According to HSE, Ni$_2$V$_2$O$_7$ (C2/c, monoclinic) (remark: not the ground state; doubtful: it includes the strain energy of another functional's geometry) has an energy of formation of -2.1 eV/atom.